compound	symmetry	system	functional	remark	result
LaLuSe3	Cmcm	(023) surface	r2SCAN+rVV10	-	specific surface energy 0.82 J/m²
Ga2SiS	I-42d	P on S's site	r2SCAN, against HSE06's band edges	-	acceptor charge transition level referenced to the VBM 0.15 eV; depth of the defect's deepest level from the nearer band edge 0.15 eV
ScNbTe5	P2_1/m	-	r2SCAN+rVV10	-	volume per atom 29.3 Å³/atom
Zn15NiO16	Cm	-	r2SCANh	-	volume per atom 11.7 Å³/atom
rubidium lead tribromide	Pnma	-	DFT-HSE06	-	calculated direct band gap 3.76 eV
Ti2Sn3O10	Cmm2	bismuth incorporated on the tin sublattice	the study of a defect (r2SCAN, against HSE06's band edges)	-	defect formation enthalpy at mid-gap EF under the growth conditions most favourable to the defect 1.35 eV
Ca2Ge7O16	P-4b2	-	DD-RSH-CAM with spin-orbit coupling	-	calculated excess of the smallest direct bandgap over the fundamental bandgap at the DD-RSH-CAM level 0.00 eV
ScGaO3	C2/m	-	DFT-PBEsol	-	heat of formation -2.78 eV atom⁻¹
Sm2Te3	Pnma	-	DFT-r2SCAN	-	volume per atom 32.0 Å³/atom
CoNi7Si8	P-1	-	r2SCAN+rVV10	-	heat of formation -0.49 eV atom⁻¹
Ag24Mg7CdF48	P-1	-	DFT-r2SCAN	the magnetic order is undecided	largest local moment 0.55 Bohr magnetons; saturation magnetisation μ_0M_s 0.09 T; energy of the lowest non-ferromagnetic order relative to the ferromagnetic state 0.0 meV per magnetic atom
Sc2TiO5	Cmc2_1	-	DFT-r2SCAN	-	B0 173 GPa
Na2AgSc3Se6	P-31m	-	r2SCAN+rVV10	-	density 4.74 g/cm3; energy relative to competing phases 19 meV atom⁻¹; energy of cohesion 4.49 eV atom⁻¹
BiAs	R3m	-	r2SCAN+D4	-	total magnetic moment per atom 0.00 μB per atom
delta-AuSn	-	(10-10) surface plane	the study of adsorption in HSE06 (starting from r2SCAN's structures)	-	HSE06 adsorption energy of OH 0.05 eV; HSE06 adsorption energy of O 1.27 eV; HSE06 adsorption energy of O relative to that of OH 1.23 eV
SrZr2O5	Pnma	-	DFT-HSE06	-	calculated band gap 5.73 eV